Formula	Symmetry	Method	Bulk modulus [GPa]	measured
ScIn₃S₆	I4₁/amd	r²SCAN+rVV10	60	-
TiAg3	P4/nmm	r2SCAN meta-GGA	108	-
Nb₅Al	Cmmm	r2SCAN meta-GGA	167	-
ThNiSn	F-43m	r2SCAN meta-GGA	105	-
rock-salt LaSb	Fm-3m	r²SCAN+rVV10	57	bulk modulus 71.5 GPa
SrZnSnSe4	Ama2	r2SCAN meta-GGA	34	-
Lu₂MnTiO₆	P2₁/c	r²SCAN+U	174	-
SrZnSbF	P4/nmm	r²SCAN+rVV10	54	-